* Cs2HgPdCl6 (Fm-3m): DFT-r2SCAN magnetic moment 0.00 μB per atom
* Sr2VTcO6 (I4/m): r2SCAN+U magnetic moment 0.00 μB per atom
* U4Ru7Si6 (Im-3m): DFT-PBE magnetic moment 0.17 μB per atom
* AgAlSi2S6 (Cc): DFT-PBE magnetic moment 0.00 μB per atom
* K2CuAlP2 (Ibam): DFT-r2SCAN magnetic moment 0.00 μB per atom
* HfReB4 (Cmmm): DFT-r2SCAN magnetic moment 0.00 μB per atom
* InF (P4/nmm): DFT-r2SCAN magnetic moment 0.00 μB per atom
* Cs3K3Pd2Pt (P-62m): DFT-PBE magnetic moment 0.00 μB per atom
* Mn3FeO4 (I222): r2SCAN+U (remark: the magnetic order is undecided) magnetic moment 0.00 μB per atom
* Zn2PbSb2 (I4cm): DFT-r2SCAN magnetic moment 0.00 μB per atom
* AlCr3O6 (C2): r2SCAN+U magnetic moment 0.00 μB per atom
* lutetium monotelluride (P-6m2): DFT-r2SCAN magnetic moment 0.40 μB per atom